Calculated properties

| Compound | Space group | Case | Method | Result | observed |
|---|---|---|---|---|---|
| CaPrV2O6 | Pmn21 | - | PBE+U | lattice constant a 7.600 Å; lattice constant b 5.663 Å; lattice constant c 5.496 Å | - |
| chalcopyrite CuInSe2 | I-42d | +0.8% uniaxial strain along [110] | PBEsol | lattice constant a 5.788 Å; lattice constant c 11.55 Å; density 5.773 g/cm³; mean distance to the nearest neighbour 2.453 Å; shortest distance from In to its first shell of neighbours 2.620 Å; longest distance from In to its first shell of neighbours 2.622 Å | unstrained CuInSe2 (chalcopyrite, I-42d): a = 5.785, c = 11.56 Å (298 K), density = 5.89 g/cm³ |